Computed values

We ran DD-r²SCAN on an Al antisite on the N site ($\mathrm{Al_{N}}$) in wurtzite aluminum nitride (net spin 0 μB at charge +4 and 1 μB at charge +3) (remark: the same atoms are lower as another defect; one charge is never the lowest (negative U); an unsure charge correction) and found that its mass-weighted displacement ΔQ between the charge states (+4/+3) is 5.06 amu^½ Å and its largest displacement of an atom between the charge states (+4/+3) is 0.74 Å.